cubic BaSrZrSnO6 (space group F-43m, cubic) was studied in LDA, where its computed bandgap equals 4.28 eV.